an O vacancy with added H near the interface of monoclinic HfO2(001) on amorphous SiO2, 0.5 Å into the monoclinic HfO2 from interface 2 by r²SCAN (remark: one site in one model; a metastable level in HSE06; the passivant doesn't stay bonded at the defect; includes a wider rearrangement of the stack; its depth differs with its charge; the same calculation in HSE06 missed its lab check) -> defect level (+3/+2) measured from the valence band edge of monoclinic HfO<sub>2</sub> 2.42 eV, defect level (+2/+1) measured from the valence band edge of monoclinic HfO<sub>2</sub> 1.16 eV
Be-substituted rocksalt MgO (4 Be_Mg per 16-f.u. cell), one quasi-random cell, (001) film clamped to the lattice of NbN, space group P1, pseudocubic axes a ≤ b by LDA (remark: the same calculation in r2SCAN+rVV10 missed its lab check; the rock-salt cell is far from its ideal form; the film keeps a shear from its dopants' order; r2SCAN+rVV10 missed a lab check of how strain shifts anatase's soft mode) -> polar soft-mode frequency ω<sub>SM</sub> along a 195 cm⁻¹, soft-mode wavenumber along b 94 cm⁻¹, soft-mode frequency ω<sub>s</sub> in the c direction 603 cm⁻¹, proportion of the ionic dielectric response along a arising from the soft phonon 0.08, proportion of the ionic dielectric response along c arising from the soft phonon 0.05
bulk crystalline ZrF<sub>4</sub> (space group C2/c), etch reaction ZrF4(s) + 2 H2O(g) → ZrF2(OH)2(g) + 2 HF(g) by HSE06-D3(BJ)//r²SCAN+rVV10 (remark: only r2SCAN+rVV10 has a lab check's verdict) -> overall reaction energy per atom removed 3.30 eV
the gas-phase protolysis Ti(CH3)(NH2)Cp2 + NH3 → Ti(NH2)2Cp2 + CH4 by ωB97M-V//ωB97X-D3(BJ) (remark: this method missed its lab check on transition metals' reaction enthalpies) -> enthalpy change from reactants to products at 298 K -54.0 kJ/mol, Gibbs free energy of reaction at 100 °C and 1 bar -54.2 kJ/mol, Gibbs free energy of reaction at 200 °C and 1 bar -54.2 kJ/mol, Gibbs free energy of reaction at 300 °C and 1 bar -54.2 kJ/mol, Gibbs free energy of reaction at 400 °C and 1 bar -54.2 kJ/mol
diamond-cubic Ge (space group Fd-3m), S on Ge's site next to interstitial O, at the measured lattice, charge +1, spin 1/2, about C1 symmetry, nucleus: Ge with 4 Ge at 2.44 to 2.45 Å, 6.11 Å from the atom with the most spin by HSE06 -> N↑ − N↓ in the atom's Voronoi cell 0.021 electrons, s contribution to the site's PAW-sphere spin magnetisation 0.004 electrons, p-projected spin magnetization within the atom's PAW sphere 0.008 electrons
a-InGaZnO<sub>4</sub> at a low density of 5.53 g/cm³, O atom (neighbours Ga at 1.83 Å (which has 4 O), Zn at 1.98 Å (4 O), Zn at 1.99 Å (4 O), In at 2.35 Å (6 O); 3.59 Å from the defect) at an O vacancy holding one H (charge 0; as H on metal; the missing O was bonded to 1 Ga and 2 Zn; nearest metals Zn at 1.6 Å, Zn at 1.8 Å, Ga at 2.2 Å, Zn at 3.3 Å and Ga at 3.3 Å) by r²SCAN (remark: not checked against measurements; a learned potential made the glass; this form is never the stable one in HSE06) -> ¹⁷O Fermi contact term -46.9 MHz, ¹⁷O hyperfine principal value (smallest in magnitude) -39.0 MHz, principal ¹⁷O hyperfine coupling constant of intermediate magnitude -39.1 MHz, principal value of A(¹⁷O) with the largest magnitude -62.7 MHz
zinc-blende InP (space group F-43m), Be on In's site next to Sn on In's site, in its lowest form at each charge by r²SCAN -> relaxation volume in charge state 0 -24.6 Å³, lowest (most negative or least positive) strain derivative of the formation energy among defect orientations, (001) biaxial tension, q = 0 93 meV/%, max. slope of formation energy vs. (001) biaxial tensile strain across orientational variants of the defect, charge 0 99 meV/%, strain derivative of the defect formation energy for uniaxial stress along [110] (tensile strain positive), charge state 0, minimum over defect orientations 46 meV/%, dE_f/dε for uniaxial stress ∥ [110] (ε > 0 in tension, q = 0, max. over orientations) 49 meV/%
AlN, Co incorporated on the Al sublattice (Co<sub>Al</sub>), charge -2, spin 1, about C1 symmetry, nucleus: Al with 4 N at 1.81 to 1.94 Å, 3.01 Å from the atom with the most spin by DD-PBE0 on HSE06 geometries -> ²⁷Al nuclear quadrupole coupling constant (NQCC) -8.13 MHz, N↑ − N↓ in the atom's Voronoi cell -0.004 electrons
Zr-site Pt in amorphous Ni<sub>50</sub>Zr<sub>50</sub>, mean over sites by PBEsol on r²SCAN geometries (remark: the same calculation in r2SCAN missed its lab check; a learned potential made the glass; only 1 site gave a value; sites were chosen for an easy hop of the host's atom) -> activation energy offset from zirconium self-diffusion by vacancy hopping (migration energy difference minus vacancy binding energy) 0.75 eV
the reaction AlH(CH3)2* → Al(CH3)2* + H* on Al-terminated RuAl(100) precovered with 3.1 (Cp) per nm², 1.61 nm² cell by rev-vdW-DF2 (remark: this method missed its lab check on clean surfaces' barriers; any barrier to entering the layer is left out) -> apparent activation energy relative to the gas-phase reactant -0.07 eV
amorphous InGaZnO_x (In/Ga/Zn molar ratio 4/1/1), O atom (bonded to 2 In and 1 Zn; 2.53 Å from the defect) at an O vacancy holding two H (charge +2; as one H on metal and a hydroxyl; the missing O was bonded to 3 In; nearest metals In at 2.1 Å, In at 2.1 Å, In at 2.2 Å, In at 3.0 Å and In at 3.5 Å) by r²SCAN (remark: such values missed their lab check; a learned potential made the glass; the structure isn't a minimum in HSE06) -> NQCC C_Q for ¹⁷O 6.48 MHz, EFG asymmetry parameter η 0.47
SiO<sub>2</sub>/Si<sub>0.75</sub>Ge<sub>0.25</sub>(001) strained to Si, Ge atom (bonded to 4 Si at 2.41 to 2.70 Å; 2.1 Å from the defect's centre; 6.6 Å into the Si0.75Ge0.25 from the interface) at a Ge vacancy (charge -2; 7.7 Å into the Si0.75Ge0.25 from the interface) in a stack by HSE06 (remark: one small model of the interface; the alloy is an ordered stand-in) -> ground-state Ge partial charge from intrinsic atomic orbitals -0.20 e
the reaction Rh(CH2CHCH2)* + O* → Rh(CH2CHCH)* + OH* on Rh(100) by harmonic transition-state theory on rev-vdW-DF2 (remark: this method missed its lab check on barriers) -> log10 of the site-normalized forward rate constant in s⁻¹ at unit coverages, 200 °C 3.9, log10 of the site-normalized forward rate constant in s⁻¹ at unit coverages, 300 °C 5.3, log10 of the site-normalized forward rate constant in s⁻¹ at unit coverages, 400 °C 6.4, log10 of the backward rate constant in site⁻¹ s⁻¹ at 300 °C and unit coverages 4.7
pristine anatase TiO<sub>2</sub>(101) surface, gain peak (mostly the Mo-O stretch of O bonded to Mo) in the infrared difference spectrum (after less before, reacting groups only, field normal to the surface, 20 cm-1 line width) of the step MoO2Cl2 → MoO2Cl* + Cl*, 1.2 nm² cell by r²SCAN+rVV10 (remark: not checked against measurements; the product may have lower forms) -> height-matched single-line IR intensity gained per simulation cell 53 km/mol
SiO<sub>2</sub>(101) (α-cristobalite, 4.9 single silanols/nm²), band of the O-H stretch of weakly hydrogen-bonded OH bonded to Si (the higher in wavenumber of 2 such; 2 modes per cell) at the reacting site before the step O-SiMe3* + Al2Me6 → O-Al2Me5* + SiMe4 (earlier: SiMe3(NMe2) binds at O-H and loses NMe2 as HNMe2), 1.6 nm² cell by GGA-PBEsol (remark: not checked against measurements; rough, from few k-points) -> I<sub>IR</sub> per cell (in-plane, x + y) 910 km/mol
β-Si3N4(0001) with 6.0 NH2 and 6.0 NH per nm², reaction N-SiH(NMe2)2* + N → N-Si(NMe2)2* + NH (hydrogen abstraction by a radical; following N-H* + SiH(NMe2)3 → N-SiH(NMe2)2* + HNMe2; the grafted Si is bonded to one NH of the surface), 1.50 nm² cell by RPBE//r²SCAN+rVV10 (remark: not checked against measurements) -> reaction energy from separated reactants to separated products 0.09 eV, ΔE<sub>rxn</sub> (separated reactants → separated products, best site found) 0.09 eV, energy of the adsorbed products relative to the separated reactants, prior to desorption 0.10 eV, energy of desorption of the volatile reaction product -0.01 eV
gaseous SiMe3(OMe), name: methoxytrimethylsilane by binary-encounter-Bethe (BEB) theory on G0W0 levels//ωB97X-D3(BJ) (remark: this method missed its lab check) -> peak electron-impact TICS 17.6 Å²
amorphous InGaZnO_x (In/Ga/Zn molar ratio 1/3/2), O atom (bonded to 1 In, 1 Ga and 1 Zn; 3.76 Å from the defect) at an O vacancy (charge +2; the missing O was bonded to 1 In, 2 Ga and 1 Zn; nearest metals In at 2.1 Å, Zn at 2.3 Å, Ga at 2.4 Å, Ga at 2.4 Å and In at 2.8 Å) by HSE06 on r²SCAN geometries (remark: such values missed their lab check; a learned potential made the glass) -> NQCC C_Q for ¹⁷O 4.64 MHz
t-ZrO<sub>2</sub>:Na (P42/nmc) with 6.25% Na on the cation sublattice and 4.69% charge-compensating V_O on the O sublattice, stress-free, one quasi-random Zr30Na2O61 cell by r²SCAN+rVV10 (remark: this method missed its lab check) -> ΔE relative to the polar Pca2_1 phase -54.8 meV per formula unit
hydroxylated α-Al2O3(0001), with 15.3 bridging OH per nm², reaction O-H* + Al(acac)3 → O-Al(acac)2* + Hacac (first ligand exchange), 1.37 nm² cell by r²SCAN+rVV10 (remark: not checked against measurements) -> ΔE<sub>rxn</sub> (separated reactants → separated products, best site found) -0.18 eV
amorphous InGaZnO_x (In/Ga/Zn molar ratio 3/1/2), O atom (bonded to 3 In; 3.09 Å from the defect) at an O vacancy holding two H (charge 0; as two H on metals; the missing O was bonded to 2 In, 1 Ga and 1 Zn; nearest metals In at 2.0 Å, In at 2.2 Å, Ga at 2.3 Å, Zn at 2.8 Å and Ga at 3.3 Å) by LAK on r²SCAN geometries (remark: such values missed their lab check; a learned potential made the glass; includes a lasting rearrangement of the glass) -> NQCC C_Q for ¹⁷O 3.83 MHz
GaN, F–Mg defect pair (F<sub>N</sub>–Mg<sub>Ga</sub>), charge 0, spin 1/2, about C1 symmetry, nucleus: Ga with 4 N at 1.94 to 1.95 Å, 3.15 Å from the atom with the most spin by r²SCAN on HSE06 geometries (remark: this charge is never the stable one) -> e²qQ/h for ⁶⁹Ga -3.51 MHz, N↑ − N↓ in the atom's Voronoi cell 0.010 electrons
4H-CSi, O–Ti defect pair (O<sub>C</sub>–Ti<sub>Si</sub>), in its lowest form at each charge by HSE06 (remark: the spin is unsure; not checked against measurements) -> Fermi level above E<sub>V</sub> at which the stable charge state changes between +1 and 0, for a hydrostatic volume change of -1.5% 2.301 eV, Fermi level above E<sub>V</sub> at which the stable charge state changes between +1 and 0, for a hydrostatic volume change of +1.5% 2.218 eV, thermodynamic transition level ε(+1/0) relative to the valence band maximum under -2% biaxial strain in the (001) plane 2.009 eV, thermodynamic transition level ε(+1/0) relative to the valence band maximum under +2% biaxial strain in the (001) plane 2.326 eV, (+1/0) charge transition level above the VBM at -1% strain under uniaxial stress along [100], most favorable defect orientation 2.134 eV, (+1/0) charge transition level above the VBM at +1% strain under uniaxial stress along [100], most favorable defect orientation 2.243 eV
ferroelectric Pca2_1 ZrO<sub>2</sub>(001) film sandwiched between W(110) electrodes under short-circuit conditions, 8 cation planes thick, bcc W strained to fit the film, abrupt single-domain model, polarization counted from cubic fluorite, with 1/2 F added for each outermost cation at its top interface by r²SCAN+rVV10 (remark: not checked against measurements; such voltages were far off in lab checks, mostly with the wrong sign) -> built-in potential V<sub>bi</sub> (n-type Schottky barrier at the top electrode minus that at the bottom, at D = 0) -0.20 V